Computed values

Pb$_{3}$ZrHf$_{2}$O$_{9}$ (space group Cm, monoclinic)
functional: LDA+U
remark: doubtful
effective mass of electrons: 0.35 m_0

W2Mo2S3Se5 (space group P3m1)
functional: DFT-LDA
effective mass of electrons: 0.58 m_0

H$_{2}$CdSiO$_{4}$ (space group Pm, monoclinic)
functional: DFT-LDA
effective mass of electrons: 0.35 m_0

InGa$_{2}$Al$_{2}$N$_{5}$ (space group R3m, rhombohedral), -0.8% biaxial strain in the (11-20) plane
functional: r²SCAN
effective mass of electrons: 0.22 m_0

MgSnS$_{2}$ (space group P4/nmm, tetragonal)
functional: r²SCAN
effective mass of electrons: 0.62 m_0

WMo$_{3}$S$_{8}$, free-standing 2D crystal, +3% uniaxial strain along a shortest lattice vector
functional: r²SCAN
effective mass of electrons: 0.38 m_0

LaYTa2O8 (space group P2)
functional: GGA-PBE
effective mass of electrons: 1.83 m_0

BaSrHfZrO$_{6}$ (space group P2/m, monoclinic)
functional: RPBE
remark: doubtful: the result may have an error that comes from the set-up or the analysis
effective mass of electrons: 0.52 m_0